amorphous InGaZnO4 of low density (5.24 g/cm³), O atom (bonded to 1 In, 1 Ga and 1 Zn at 1.87 to 2.11 Å), defect-free, quenched sample 4 / r²SCAN (remark: such values missed their lab check; a learned potential made the glass) / ¹⁷O quadrupolar coupling constant C_Q: 4.36 MHz / quadrupole asymmetry parameter η: 0.28